Calculated properties

Crystal & Space group & Theory & Enthalpy of formation [eV per atom] \\
\hline
C18H14ClNO2 & P21 & r2SCAN+rVV10 & -0.06 \\
Ra₂MgPuO₆ & Fm-3m, cubic & DFT (r2SCAN) & -2.96 \\
Ti₃Nb₂Ga & P-3m1, trigonal & DFT (r2SCAN) & -0.16 \\
Cd₂Br₃F & C2/m, monoclinic & r2SCAN+rVV10 & -1.37 \\
Y4Te7 & P-42m & r2SCAN+rVV10 & -1.50 \\
Tl₂PbNpF₈ & I-4m2, tetragonal & r2SCAN+U & -2.94 \\
Y₄CoSe₃ & P2/c, monoclinic & DFT (r2SCAN) & -1.55 \\
K3ErBi2Te6 & C2/m & r2SCAN+rVV10 & -1.03 \\
MgPdCuAu & Pmmm, orthorhombic & DFT (r2SCAN) & -0.45 \\
Ba₂MnP₂ & Ibam, orthorhombic & r2SCAN+rVV10 & -1.16 \\
Y5Mg13Cu5 & Cmcm & DFT (r2SCAN) & -0.16 \\
Fr2PdBr5 & P4/mmm & r2SCAN+rVV10 & -1.24 \\
LaY₅As₆ & C2/m, monoclinic & r2SCAN+rVV10 & -1.82 \\
CaHAt & P4/nmm, tetragonal & r2SCAN+rVV10 & -1.16 \\
C₈H₇N₃O₃S & P-1, triclinic & r2SCAN+rVV10 & -0.22 \\
Na₂SrUS₄ & I-4m2, tetragonal & DFT (r2SCAN) & -1.86 \\
C₈H₈N₂O₃ & P-1, triclinic & r2SCAN+rVV10 & -0.38 \\
TlPCl3 & P-1 & r2SCAN+rVV10 & -0.87 \\
Ca₄PuZr₃N₈ & R-3m, rhombohedral & DFT (r2SCAN) & -1.68 \\
NiSiF6·6H2O & R-3 & r2SCAN+U+rVV10 & -1.72 \\
Sc₅Si₂Se₂ & Cmce, orthorhombic & DFT (r2SCAN) & -1.25 \\
Ca₃Mg₂Cu₇ & R-3m, rhombohedral & DFT (r2SCAN) & -0.06 \\
SrRuSb2 & P4/nmm & r2SCAN+rVV10 & -0.62 \\
M-LiTa₃O₈ & - & DFT (r2SCAN) & -3.04 \\
LaAgIn₅ & P4/mmm, tetragonal & DFT (r2SCAN) & -0.36 \\
C13H14Br2Ti & C2/c & r2SCAN+rVV10 & -0.19 \\
Ni₅Pt₃ & Cmmm, orthorhombic & DFT (r2SCAN) & -0.10 \\
FeZn₂ & I4₁/amd, tetragonal & DFT (r2SCAN) & -0.01 \\
Heusler LiPd2Ge & Fm-3m & DFT (r2SCAN) & -0.58 \\
Ca3PdAl3 & C2/m & DFT (r2SCAN) & -0.45 \\
CaAu2Cl8 & C2/c & r2SCAN+rVV10 & -1.10 \\
RbBa₂MnCl₈ & P-1, triclinic & r2SCAN+U+rVV10 & -2.24 \\